| Formula | Case | Functional | Remark | Result |
|---|---|---|---|---|
| CH$_2$OH* → CH$_2$* + OH* on the Mo/Si-terminated tetragonal MoSi$_2$(110) surface | - | optB88-vdW//rev-vdW-DF2 | not checked against measurements | energy of reaction with all species adsorbed separately -1.22 eV |
| F-43m AlAs with [Si_Al] = 1.4×10²¹ cm⁻³ (6.25% of Al sites) | non-SOC calculation, ordered array of neutral impurities, host at its undoped r2SCAN lattice constants | HSE06 on r2SCAN geometries | this method missed its lab check | electron optical mass (pristine host, rigid-band model, same carrier concentration) 0.427 m_e; bare plasma energy for the same number of electrons in the rigid bands of the undoped host 2.10 eV |
| single Fe adatom at a close-packed step on vicinal Au(100) | - | transition-state theory on RPBE with r2SCAN+rVV10's prefactor | the same calculation in r2SCAN+rVV10 missed its lab check on barriers; the prefactor is assumed, and may be tenfold off; only a scale, as the barrier is under 3 kT | rate constant k(250 °C) per path for descent of the step by the exchange mechanism 2.8e+11 s⁻¹; rate constant k(400 °C) per path for descent of the step by the exchange mechanism 5.3e+11 s⁻¹ |
| P21/c-phase ZrO$_2$ with 6.25% of the cation sites taken by Al and 3.12% of the anion sites taken by H | σ = 0, single SQS configuration, Zr$_{30}$Al$_2$O$_{62}$H$_2$ | r2SCAN+rVV10 | not checked against measurements | orientationally averaged ε$_∞$ 4.80 |
| a-In–Ga–Zn–O with cation ratio In:Ga:Zn = 1:3:6 | Zn atom (with a share of the trapped electrons; neighbours O at 2.00, 2.06 and 2.12 Å; nearest metal Ga at 2.55 Å; 2.35 Å from the defect) at interstitial H (charge -1; as a hydroxyl; nearest metals Ga at 2.3 Å, Zn at 2.3 Å, Zn at 2.6 Å, Zn at 2.7 Å and Zn at 2.8 Å) | HSE06 on r2SCAN geometries | such values missed their lab check; a learned potential made the glass; metals trap two of the electrons, and in HSE06 such forms are almost never as stable as charge +1 | C_Q (e²qQ/h) of ⁶⁷Zn -22.2 MHz; asymmetry parameter of the nuclear quadrupole interaction 0.43 |
| surface-hydroxylated (0001) α-Al$_2$O$_3$ (areal density of bridging OH = 15.3 nm⁻²) | C atom (in CH3Al; bonded to 3 H and Al) of the adsorbed product of the step O-H* + O-AlMe2* → (O)2AlMe* + CH4 (earlier: AlMe3 monomer binds at O-H and loses Me as CH4), 0.73 nm⁻² coverage | r2SCAN+rVV10 | the product may have lower forms | vertical offset Δz from the highest non-H atom of the pre-adsorption surface 2.6 Å |
| reaction Cu(hfac)* → Cu* + hfac* on Al/Cu-terminated θ-CuAl2(101) | hfac: hexafluoroacetylacetonate | RPBE//rev-vdW-DF2 | this method puts whole depositions too far uphill; the surface itself rearranges | energy of reaction with all species adsorbed separately 0.24 eV |
| fluorosilicate glass (SiOF) with 7% F (modelled as Si36F8O68) | reaction Si-O + HBr → Si-Br + H-O of one molecule with one Si-O bond, at one 1.62 Å bond picked for a low transition state, with the attacked Si bonded to 1 F and 3 O, and the leaving O to 2 Si at an angle of 133° to the bond | r2SCAN on r2SCAN+rVV10 geometries | barely checked against measurements; the glass is a bond-switching model; probably about 0.2 eV too low, to judge by coupled cluster on molecules | reaction barrier measured from the free molecule and the empty glass 1.27 eV; barrier to reaction from the molecule's energetically most favourable state beside the bond 1.34 eV |